First-principles data

At the r²SCAN+rVV10 level, the (10-14) surface of Bi4MgTe7 [P-3m1] shows a surface energy of 0.45 J/m².